Calculated properties

* C₁₄H₆Ag₂N₂NiO₁₀ (P1̄, triclinic): r2SCAN+rVV10 electron effective mass 4.00 m_e
* KH₂SCl (Pmma, orthorhombic): r2SCAN+rVV10 electron effective mass 0.49 m_e